clean GaSb(110), reaction Mg (adatom) + Ga (top layer) → Mg (top layer) + Ga (adatom) (incorporation of an adatom), 1.58 nm² cell / r2SCAN+rVV10 (remark: not checked against measurements; includes a rearrangement of the surface) / incorporation energy ΔE (exothermic negative): -0.29 eV